| compound | system | functional | remark | result |
|---|---|---|---|---|
| isolated slab with 8 metal-atom layers built from bulk ferroelectric Pca21 ZrO2 in the (101) orientation | polar axis ∥ c, 3 O_ads (peroxide)/37 Å² on each face | r2SCAN+rVV10 | not checked against measurements | Δd_7,8/d_bulk (cation layers counted from the positive-polarization face) -2.4 % |
| isolated slab with 8 metal-atom layers built from bulk ferroelectric Pca21 HfO2 in the (011) orientation | c as the polar axis, 2 O removed from each side per 37 Å² cell, 2 F added for every O removed | r2SCAN+rVV10 | not checked against measurements | Δd_7,8/d_bulk (cation layers counted from the positive-polarization face) -0.6 % |
| isolated slab with 12 metal-atom layers built from bulk ferroelectric Pca21 Hf0.5Zr0.5O2 in the (011) orientation | [001] polar axis, Hf and Zr on alternating atomic planes, coverage per 37 Å² of 1 OH⁻ (positive face) and 1 H⁺ (negative face) | r2SCAN+rVV10 | not checked against measurements | Δd_7,8/d_bulk (cation layers counted from the positive-polarization face) -0.4 %; Δd_8,9/d_bulk (cation layers counted from the positive-polarization face) 0.8 %; Δd_9,10/d_bulk (cation layers counted from the positive-polarization face) -1.4 %; Δd_10,11/d_bulk (cation layers counted from the positive-polarization face) 4.2 %; Δd_11,12/d_bulk (cation layers counted from the positive-polarization face) -9.3 % |